{"compound": "monoclinic ZrO2", "system": "chlorine substitutional on oxygen neighboring a gallium substitutional on zirconium, charge 0, on the O site with 3 Zr at 2.05 to 2.16 Å, atom: Cl with 1 Ga at 2.31 Å, 2 Zr at 2.49 to 2.53 Å and 7 O at 2.70 to 2.97 Å, part of the defect", "method": "HSE06 ΔSCF on r²SCAN geometries", "remark": "such values missed their lab check, which had only other elements", "Cl 2p binding energy minus that of chlorine substituting for oxygen in charge state +1 [eV]": -0.40}